Calculated properties

Q: What does DFT (r2SCAN) give for YScInN₃ [Cm, #8]?
A: The E_form is -1.4 eV atom⁻¹.

Experiment gives WO3 (Pm-3m) a formation enthalpy of -843 kJ/mol (ReO3 type).
Task: estimate the DFT (PBE) result for ReO3-type tungstic oxide.
Answer: E_form -2.1 eV atom⁻¹

Q: What does MS2 give for TaNbC [P3m1, #156] (P3m1 ordering, 33% unlike pairs) (remark: doubtful: it includes the strain energy of another functional's geometry)?
A: The E_form is -0.6 eV atom⁻¹.

Q: What does PBE+U give for Sr2MnB2O6 [P21/c]?
A: The E_form is -3.0 eV atom⁻¹.

Q: What does DFT (PBEsol) give for Sc3InO6 [Pc]?
A: The E_form is -3.1 eV atom⁻¹.

Q: What does DFT (PBE) give for SrAu₅ [P6/mmm, #191]?
A: The E_form is -0.5 eV atom⁻¹.

Q: What does DFT (PBEsol) give for Sn₂CGe [R3m, #160]?
A: The E_form is 0.3 eV atom⁻¹.

Task: estimate the DFT-LDA result for lithium aluminum ditelluride [R-3m, #166].
Answer: E_form -0.6 eV atom⁻¹